Calculated properties

Crystal, Symmetry, Case, Functional, Result
RbNiInCl6, P312, "(11-20) surface, 12.7 Å film", SOGGA, maximum atom-resolved spin moment 1.460 μ_B
ZrIrAs, P-6m2, "(11-20) facet, 4.3 Å thick layer", GGA-PBEsol, vacuum work function 4.44 eV
Ag8In3, C2/m, "(1 0 0) facet, 4.5 Å thick layer", LDA, calculated energy band gap 0.00 eV
CsTlZn2Sb2, P-3m1, "(11-20) surface, 4.5 Å film", LDA, VBM depth below vacuum 3.90 eV